Task: estimate the PBEsol result for Pt(111) biaxially stretched by 1.5%.
Answer: d-band centre of top-layer Pt relative to the Fermi level -2.26 eV